Calculated properties

Calculations on monoclinic NaUGeO5 [C2/c] with r²SCAN+U yield an electrons per atom (filled shells, U 6d) of 1.6, a band centre from the valence band top (filled shells, U 6d) of -3.95 eV, an electrons per atom (filled shells, U 5f) of 2.5, a band centre from the valence band top (filled shells, U 5f) of -1.53 eV, an electrons per atom (filled shells, Ge 4s) of 0.6 and a band centre from the valence band top (filled shells, Ge 4s) of -7.94 eV. Calculations on hexagonal Y2FeAl3 [P6_3/mmc] with r2SCAN yield a calculated band gap of 0.00 eV. With r2SCAN, we obtain for orthorhombic BaZn3 [Cmcm] a shear modulus of 19.9 GPa, a Young's modulus of 51.6 GPa, a Poisson ratio of 0.30, a density of 5.81 g/cm³, a hydrostatic bulk modulus of 42.7 GPa and a universal anisotropy index of 1.6. With r2SCAN, we obtain for tetragonal SrMnGa2Ge [P4/mmm] a mean Bader charge (Sr) of 1.34 e, a mean Bader charge (Mn) of 0.07 e, a mean Bader charge (Ga) of -0.32 e and a mean Bader charge (Ge) of -0.77 e. With HSE06, we obtain for monoclinic K2SmTmTe4 [P2/m] (remark: 4f levels left out) a calculated least direct gap of 1.88 eV, a calculated band gap with spin-orbit coupling of 1.57 eV and a calculated least direct gap with spin-orbit coupling of 1.58 eV. With r2SCAN, we obtain for HoRu3B2 [P6/mmm] a mean Bader charge (Ho) of 1.59 e, a mean Bader charge (Ru) of -0.33 e and a mean Bader charge (B) of -0.30 e. Calculations on tetragonal LaPt3Sn [P4mm] with r2SCAN yield an interband ε2 (3 eV) of 14 and an interband ε2 (5 eV) of 7.7. With r2SCAN, we obtain for tetragonal CaMg2Ni2 [I4/mmm] a permittivity at 633 nm (ε1) of -8.4 and a permittivity at 633 nm (ε2) of 20. With r²SCAN+U+rVV10, we obtain for triclinic WCl4 [P-1] an elastic constant (C44) of 8.8 GPa, an elastic constant (C55) of 7.5 GPa, an elastic constant (C66) of 15.7 GPa, an elastic constant (C14) of -1.6 GPa, an elastic constant (C15) of 0.0 GPa and an elastic constant (C16) of 5.3 GPa. Calculations on trigonal CsAgFe2Br8 [P-3] with r²SCAN+U+rVV10 yield a nearest neighbours (Fe–Br) of 2.35 Å, a nearest neighbours (Ag–Br) of 2.82 Å and a nearest neighbours (Cs–Br) of 3.87 Å. With r²SCAN+rVV10, we obtain for tetragonal BaAgAuSb2 [P4/nmm] a resistivity times mean free path along worst axis of 57.1 ×10⁻¹⁶ Ω m². With r2SCAN, we obtain for Y2Pd4In3 [Cmce] an absorption of a small sphere in water (400 to 700 nm) of 24 μm²/μm³ and an absorption of a small sphere in water (700 to 1350 nm) of 5.4 μm²/μm³. With r²SCAN shifted to the HSE06 gap, we obtain for monoclinic K2Y(CO3)(PO4) [P2_1/m] a refractive index at 589 nm (along b) of 1.51, a refractive index at 589 nm (at 12° from a) of 1.55 and a refractive index at 589 nm (at 13° from c) of 1.58. Calculations on tetragonal Cu9Au2Ge [P4/mmm] with r2SCAN yield a formation energy of -0.01 eV/atom. With r²SCAN+rVV10 shifted to the HSE06 gap, we obtain for triclinic Li2Mg[B6O7(OH)6]2·2H2O [P-1] a refractive index at long wavelengths of 1.52, an electronic permittivity of 2.30, a refractive index at 589 nm of 1.53, a birefringence at long wavelengths of 0.086, a birefringence at 589 nm of 0.088 and a Abbe number of 95. With r2SCAN, we obtain for Bi4V2O11 [P1] a bulk over shear modulus of 1.76, a longitudinal sound speed of 2.82 km/s, a transverse sound speed of 1.60 km/s, a mean sound speed of 1.78 km/s, a Debye temperature of 204 K and a minimum lattice thermal conductivity of 0.50 W/(m K).